Compound & System & Functional & Remark & Result \\
\hline
initially bare Si(111), with adatoms and rest atoms (2×2), then modified (added H: 1.3 per nm²) & recoil ejection of SiH from the surface, kick along the outward normal to the group SiH as a whole, which has 3 Si-Si bonds to the surface and whose Si lies 1.49 Å below the highest atom, 1.54 nm² cell at 0 K & r2SCAN meta-GGA & this method missed its lab check on differences between elements' cohesive energies & rigid separation energy of neutral SiH from the surface (no atoms relaxed) 6.97 eV \\
initially bare amorphous HfO$_2$ surface modified by 10.0 added HBr per nm² & recoil ejection of H3O from the surface, kick along the outward normal to the group H3O as a whole, which has no covalent bonds to the surface and whose O lies 1.36 Å below the highest atom, 1.19 nm² cell at 0 K & RPBE on r²SCAN geometries & not checked against measurements; it's an ion on the surface but leaves neutral, so this includes moving an electron; a learned potential made the glass & rigid separation energy of neutral H$_3$O from the surface (no atoms relaxed) 4.71 eV \\